First-principles data

PBE0 predicts that lawrencite (FeCl2) (R-3m) (remark: of the electrons alone, at long wavelengths) has a refractive index of 1.71 and a birefringence Δn of 0.254. Experimentally, it has a refractive index of 1.567 (lawrencite, at 589 nm, hexagonal crystal).

r²SCAN+D4 predicts that paraelectric SbSI has an ε(0) of 161.0. In the lab, SbSI (phase not stated) shows a static permittivity of 2000 (273 K, at 100 kHz).

rev-vdW-DF2 gives L12 UAl3 a spin contribution to the U magnetic moment of 2.04 μ_B.

optB88-vdW predicts that V5Ge3 (I4/mcm) has a magnetization M of 0.00 μ_B/atom.